{"compound": "model SiOCH: methylated a-SiO2, 2.8 Si-CH3 nm⁻², 1.4 OH nm⁻²", "system": "reaction O-H* + Cu(dmap)2 → O-Cu(dmap)* + Hdmap (Cu(dmap)2 = bis(1-dimethylamino-2-propoxo)copper), 1.45 nm² cell, gas at 10 Pa", "method": "transition-state theory on r2SCAN+rVV10", "remark": "not checked against measurements; one patch of a glass that a learned potential made; the slab may have a lower form", "Arrhenius activation energy for desorption of the gaseous product at 250 °C [eV]": 1.05, "log10(A_des / s⁻¹) for the gaseous product at 250 °C": 19.3, "decadic logarithm of the rate constant for release of the gaseous product from the surface in s⁻¹ at 250 °C": 9.2}
{"compound": "bare tungsten(110)", "system": "reaction MoO2(acac)2 → C10H13MoO6* + H* (by C-H scission; MoO2(acac)2 = bis(acetylacetonato)dioxomolybdenum) at a full inhibitor layer of (dimethylamino)trimethylsilane (bound by SiMe3(NMe2) → SiC5H14N* + ½ H2; 2.0 per nm²), less one molecule per cell,, 1.48 nm² cell", "method": "r2SCAN+rVV10", "dTS(C–H), reacting atoms [Å]": 1.45, "dTS(H–W), reacting atoms [Å]": 1.82, "dTS(C–W), reacting atoms [Å]": 2.34}
{"compound": "amorphous HfO2 with 6.7 F per nm²", "system": "tricarbonyl(trimethylenemethane)ruthenium adsorbed on a full inhibitor layer of butanethiol (bound by BuSH + F* → C4H9S* + HF; 4.2 per nm²), 1.19 nm² cell", "method": "rev-vdW-DF2//r2SCAN+rVV10", "remark": "not checked against measurements; one patch of a glass that a learned potential made; the slab has a lower form", "E_ads of the molecule (negative = bound) [eV]": -0.60}
{"compound": "TiN (100), bare", "system": "reaction Ru(cymene)(chd) → Ru(cymene)* + chd* (Ru(cymene)(chd) = (1,3-cyclohexadiene)(p-cymene)ruthenium) at a full inhibitor layer of acetylacetone (enol) (bound by Hacac → C5H7O2* + ½ H2; 3.4 per nm²), less one molecule per cell,, 1.78 nm² cell, gas at 10 Pa", "method": "transition-state theory on rev-vdW-DF2//r2SCAN+rVV10", "remark": "not checked against measurements; from a constrained structure, not a true saddle; its electronic state is in doubt; with estimated vibrations", "log10 of the forward rate constant from the adsorbed state (s⁻¹) at 250 °C": -36.7}
{"compound": "bare rhodium(111)", "system": "reaction [C4H9S]* + Ru(EtCp)2 → EtCp* + [C4H9S]Ru(EtCp) (Ru(EtCp)2 = bis(ethylcyclopentadienyl)ruthenium) at a full inhibitor layer of butanethiol (bound by BuSH → C4H9S* + ½ H2; 7.0 per nm²), less one molecule per cell,, 0.99 nm² cell", "method": "r2SCAN+rVV10", "remark": "not checked against measurements; an inhibitor lifts off the surface, over an unknown barrier; from a constrained structure, not a true saddle; r2SCAN+rVV10's magnetism here may be an artefact; the reference layer relaxed to a lower form", "transition-state level, with the zero of energy at the separated reactants [eV]": 6.37, "transition-state energy relative to the adsorbed state [eV]": 7.09}
{"compound": "rutile SnO2(110) with 4.7 nm⁻² terminal OH and 4.7 nm⁻² bridging OH", "system": "reaction O-H* + Ru(tmm)(CO)3 → O-Ru(CO)3(tmm·H)* (Ru(tmm)(CO)3 = tricarbonyl(trimethylenemethane)ruthenium), 1.29 nm² cell", "method": "r2SCAN+rVV10", "remark": "other bonds change too; sensitive to the slab's thickness", "length of the new H-C bond in the product [Å]": 1.09, "length of the new Ru-O bond in the product [Å]": 2.21}
{"compound": "clean Ru(0001) surface versus an a-Al2O3 surface with 7.2 OH groups per nm²", "system": "initial uptake of bis(2,4-dimethylpentadienyl)ruthenium with no inhibitor, precursor at 10 Pa", "method": "transition-state theory on optB88-vdW//r2SCAN+rVV10 (no better than guessing on published processes)", "remark": "r2SCAN+rVV10 missed its lab check on sticking probabilities; first steps on ideal surfaces, not a film's selectivity; one patch of a glass that a learned potential made; the slab has a lower form; this approach missed its lab check on selectivity; uptake on Al2O3 may be too low; uptake on Ru(0001) may be too high", "log10(R_Ru(0001)/R_Al2O3) for uptake at 250 °C": 5.8, "log10(R_Ru(0001)/R_Al2O3) for uptake at 350 °C": 5.8}
{"compound": "bare ruthenium(0001)", "system": "reaction CoCp2 → C10H9Co* + H* (by C-H scission; CoCp2 = bis(cyclopentadienyl)cobalt) at a full inhibitor layer of acetic acid (bound by AcOH → C2H3O2* + ½ H2; 7.6 per nm²), less one molecule per cell,, 1.57 nm² cell, gas at 10 Pa", "method": "transition-state theory on r2SCAN+rVV10", "remark": "not checked against measurements; with estimated vibrations", "Arrhenius activation energy of the surface reaction starting from the adsorbed state at 250 °C [eV]": 1.80, "log10 of the forward prefactor in s⁻¹ at 250 °C, with the adsorbed state as the initial state": 11.7, "log10 of the forward rate constant from the adsorbed state (s⁻¹) at 250 °C": -5.7, "decadic logarithm of the reverse reaction rate constant, k in s⁻¹, at 250 °C": 12.9, "log10 of the reaction probability per impingement at T = 250 °C": -19.1}
{"compound": "Cl-capped silicon (100)-(2×1) surface, one Cl on each atom of the dimers", "system": "reaction MoCl5 → MoCl4* + Cl* (opening one of the surface's Si-Si bonds), 1.18 nm² cell", "method": "r2SCAN+rVV10", "remark": "not checked against measurements; the path runs on past a lower product", "final-state energy with products adsorbed, relative to reactants at infinite separation [eV]": 0.84}
{"compound": "bare Cu(111)", "system": "reaction [C3H7O]* + Ru(EtCp)2 → EtCp* + [C3H7O]Ru(EtCp) (Ru(EtCp)2 = bis(ethylcyclopentadienyl)ruthenium) at a full inhibitor layer of isopropanol (bound by iPrOH → C3H7O* + ½ H2; 3.4 per nm²), less one molecule per cell,, 1.48 nm² cell, gas at 10 Pa", "method": "transition-state theory on r2SCAN+rVV10", "remark": "not checked against measurements; a lower path may exist; an inhibitor lifts off the surface, over an unknown barrier; from a constrained structure, not a true saddle; the true top may be higher; with estimated vibrations", "log10 of the forward prefactor in s⁻¹ at 250 °C, with the adsorbed state as the initial state": 13.9, "log10 of the forward rate constant from the adsorbed state (s⁻¹) at 250 °C": -17.1}
{"compound": "clean (111) face of CoSi2 exposing a Si-Co-Si triple layer", "system": "reaction [C4H9S]* + MoCl5 → Cl* + [C4H9S]MoCl4 at a full inhibitor layer of butanethiol (bound by BuSH → C4H9S* + H*; 3.6 per nm²), 1.10 nm² cell", "method": "r2SCAN+rVV10", "remark": "not checked against measurements", "transition-state level, with the zero of energy at the separated reactants [eV]": -0.04}
{"compound": "bare cobalt(0001)", "system": "bis(2,4-dimethylpentadienyl)ruthenium adsorbed, 1.47 nm² cell", "method": "r2SCAN+rVV10", "remark": "a lower, reacted state exists", "shortest C–Co distance between the molecule and the surface (C in the molecule, Co in the surface) [Å]": 2.23, "adsorption-induced elongation of the molecule's longest-stretched Ru-C bond [%]": 14, "Bader charge of the adsorbate [e]": -0.01}
{"compound": "amorphous InGaZnO4 with 6.9 OH/nm²", "system": "reaction O-H* + Ru(tmm)(CO)3 → O-Ru(CO)3(tmm·H)* (Ru(tmm)(CO)3 = tricarbonyl(trimethylenemethane)ruthenium) at a full inhibitor layer of aniline (bound by aniline + OH* → C6H6N* + H2O; 4.3 per nm²), less one molecule per cell,, 1.16 nm² cell, gas at 10 Pa", "method": "transition-state theory on optB88-vdW//r2SCAN+rVV10", "remark": "not checked against measurements; one patch of a glass that a learned potential made; the slab has a lower form; with estimated vibrations", "Arrhenius activation energy of the surface reaction starting from the adsorbed state at 250 °C [eV]": 2.02, "log10 of the forward rate constant from the adsorbed state (s⁻¹) at 250 °C": -6.6, "log10(forward TOF / s⁻¹) at 250 °C, without the back reaction": -12.4}
{"compound": "bare Mo(110) versus chlorinated monoclinic HfO2(-111), with 2.3 terminal Cl and 6.9 bridging Cl per nm²", "system": "initial uptake of Mo(CO)6 with no inhibitor, precursor at 10 Pa", "method": "transition-state theory on rev-vdW-DF2//r2SCAN+rVV10 (no better than guessing on published processes)", "remark": "this method missed its lab check on sticking probabilities; first steps on ideal surfaces, not a film's selectivity; this approach missed its lab check on selectivity; uptake on Mo(110) may be too high", "decadic logarithm of the precursor uptake rate on Mo(110) divided by that on chlorinated HfO2 at 150 °C": 16.8, "decadic logarithm of the precursor uptake rate on Mo(110) divided by that on chlorinated HfO2 at 250 °C": 14.1, "decadic logarithm of the precursor uptake rate on Mo(110) divided by that on chlorinated HfO2 at 350 °C": 12.2}
{"compound": "amorphous MoO3 with 4.1 OH per nm² (a model of molybdenum's native oxide)", "system": "reaction C6H6N* + H2 → aniline + H* at a full inhibitor layer of aniline (bound by aniline + OH* → C6H6N* + H2O; 2.7 per nm²), 1.46 nm² cell, gas at 10 Pa", "method": "transition-state theory on r2SCAN+rVV10", "remark": "this method missed its lab check on layers' densities and losses; a lower path may exist; a structure isn't fully relaxed; one patch of a glass that a learned potential made", "Arrhenius activation energy of the surface reaction starting from the adsorbed state at 250 °C [eV]": 1.82, "log10 of the forward prefactor in s⁻¹ at 250 °C, with the adsorbed state as the initial state": 9.8, "log10 of the forward rate constant from the adsorbed state (s⁻¹) at 250 °C": -7.8, "decadic logarithm of the reverse reaction rate constant, k in s⁻¹, at 250 °C": 1.5, "log10 of the reaction probability per impingement at T = 250 °C": -20.1}
{"compound": "bare molybdenum(110)", "system": "reaction HfCp2Me2 → HfC6H8* + C5H5* + CH3* (in which further bonds part too; HfCp2Me2 = bis(cyclopentadienyl)dimethylhafnium), 1.12 nm² cell, gas at 10 Pa", "method": "transition-state theory on optB88-vdW//r2SCAN+rVV10", "remark": "r2SCAN+rVV10 missed its lab check on sticking probabilities; a higher saddle may lie on the way; other bonds change too; the adsorbed molecule has a nearly broken bond; the saddle covers only part of the step; with estimated vibrations", "Arrhenius activation energy of the surface reaction starting from the adsorbed state at 250 °C [eV]": 0.09, "log10 of the forward rate constant from the adsorbed state (s⁻¹) at 250 °C": 11.9}
{"compound": "amorphous Al2O3 with 7.2 OH per nm²", "system": "reaction O-H* + WOCl4 → O-WOCl3* + HCl at a full inhibitor layer of (dimethylamino)trimethylsilane (bound by SiMe3(NMe2) + H* → SiC3H9* + C2H7N; 2.7 per nm²), 1.11 nm² cell, gas at 10 Pa", "method": "transition-state theory on r2SCAN+rVV10", "remark": "not checked against measurements; one patch of a glass that a learned potential made; the slab has a lower form; with estimated vibrations", "log10(r_net / s⁻¹) per site at 250 °C, competing reactions neglected": -6.9, "log10(r_net / s⁻¹) per site at 400 °C, competing reactions neglected": -5.6, "log10(r_net / s⁻¹) per site at 550 °C, competing reactions neglected": -4.7}
{"compound": "hydroxylated m-ZrO2(-111) slab carrying 4.5 bridging OH per nm²", "system": "reaction Ru(C6H6)(chd) → Ru(C6H6)* + chd (Ru(C6H6)(chd) = (benzene)(1,3-cyclohexadiene)ruthenium), 1.33 nm² cell, gas at 10 Pa", "method": "transition-state theory on rev-vdW-DF2//r2SCAN+rVV10", "remark": "this method missed its lab check on sticking probabilities; a lower path may exist", "Arrhenius activation energy of the surface reaction starting from the adsorbed state at 250 °C [eV]": 2.15, "log10 of the forward rate constant from the adsorbed state (s⁻¹) at 250 °C": -7.9, "decadic logarithm of the reverse reaction rate constant, k in s⁻¹, at 250 °C": 5.3, "log10 of the reaction probability per impingement at T = 250 °C": -19.6}
{"compound": "clean distorted cubic-phase TaN(100)", "system": "reaction C4H12NSi* → CH3* + C3H9NSi* at a full inhibitor layer of bis(dimethylamino)dimethylsilane (bound by SiMe2(NMe2)2 → SiC4H12N* + C2H6N*; 1.3 per nm²), 1.54 nm² cell", "method": "transition-state theory on r2SCAN+rVV10", "remark": "this method missed its lab check on layers' densities and losses; a structure isn't fully relaxed; its electronic state is in doubt; the ideal slab's distortion is peculiar to this cell; the products may lie far above their lowest places; with estimated vibrations", "decadic logarithm of the reverse reaction rate constant, k in s⁻¹, at 250 °C": 1.4}
{"compound": "bare NiSi(010), in the setting Pnma, whose b is the shortest axis", "system": "reaction Ru(tmm)(CO)3 → Ru(tmm)(CO)2* + CO* (Ru(tmm)(CO)3 = tricarbonyl(trimethylenemethane)ruthenium) at a full inhibitor layer of butanethiol (bound by BuSH → C4H9S* + H*; 4.4 per nm²), less one molecule per cell,, 1.13 nm² cell, gas at 10 Pa", "method": "transition-state theory on r2SCAN+rVV10", "remark": "not checked against measurements; the product can fall back, so it assumes a further step that takes 1 s; the reference layer relaxed to a lower form; the slab has a lower form; with estimated vibrations", "log10(r_net / s⁻¹) per site at 150 °C, competing reactions neglected": -25.3, "log10(r_net / s⁻¹) per site at 250 °C, competing reactions neglected": -21.0, "log10(r_net / s⁻¹) per site at 350 °C, competing reactions neglected": -19.0}